DFT results

Q: What does BEEF-vdW give for the (11-20) surface of Au6Ba2PdSi (R-3m) (9.9 Å film)?
A: The E_vac − EF is 4.22 eV.

Q: What does DFT-r2SCAN give for In2N5Sc2Y (I4/mmm)?
A: The ΔHf is -1.22 eV atom⁻¹.

Task: estimate the DFT-PBEsol result for AlLaZn (C2/m).
Answer: mean atomic volume 22.2 Å3/atom

Task: estimate the GAM result for Zn substituting for Ag (site 2 of 4) in AgVO3 (P1) (1 in 8).
Answer: M_tot per cell 1 μB and largest single-site spin moment (m_max) 0.770 μB